{"compound": "Ga4AlSb5", "space_group": "I-4", "method": "HISS", "volume per atom [Å³/atom]": 28.5}
{"compound": "WRh3Al4", "space_group": "Pmmm", "method": "DFT-PBEsol", "volume per atom [Å³/atom]": 13.6}
{"compound": "ZnCd5S4Te2", "space_group": "P1", "method": "MACE-MPA-0 (machine-learned potential)", "volume per atom [Å³/atom]": 28.1}
{"compound": "FePbF6", "space_group": "R-3", "method": "DFT-HSE06", "volume per atom [Å³/atom]": 17.1}
{"compound": "Mg2Zn3S5", "space_group": "I4/mmm", "method": "DFT-PBEsol", "volume per atom [Å³/atom]": 16.4}
{"compound": "YZr2N3", "space_group": "I4/mmm", "system": "biaxial ε∥ = +0.5%, (001) plane", "method": "WC", "volume per atom [Å³/atom]": 12.7}
{"compound": "YNiSi", "space_group": "P4/nmm", "method": "DFT-r2SCAN", "volume per atom [Å³/atom]": 17.7}
{"compound": "Au2Ag8InSb", "space_group": "C2/m", "system": "at 10 GPa", "method": "DFT-HSE06", "volume per atom [Å³/atom]": 17.0}